Simulation summary

- PtBiSrO$_6$ (P312, #149): DFT-r2SCAN oxygen 2p occupation number per atom 4.9, occupied O 2p band centre relative to E$_F$ -2.74 eV
- EuKP$_4$O$_{12}$ (P2$_1$/c, #14): DFT-r2SCAN phosphorus 3p occupation number per atom 1.1, band center ε_3p − E$_{VBM}$ of occupied P states -5.54 eV, oxygen 2p occupation number per atom 5.0, band center ε_2p − E$_{VBM}$ of occupied O states -2.77 eV
- Tl$_2$AuMg$_3$Gd$_3$ (P-62m, #189): DFT-r2SCAN thallium 6s occupation number per atom 1.4, occupied Tl 6s band centre relative to E$_F$ -6.96 eV, thallium 6p occupation number per atom 2.9, occupied Tl 6p band centre relative to E$_F$ -1.53 eV
- Cu$_6$Y$_2$Ba$_4$O$_{13}$ (Fmmm, #69): r2SCAN+U oxygen 2p occupation number per atom 5.2, band center ε_2p − E$_{VBM}$ of occupied O states -2.40 eV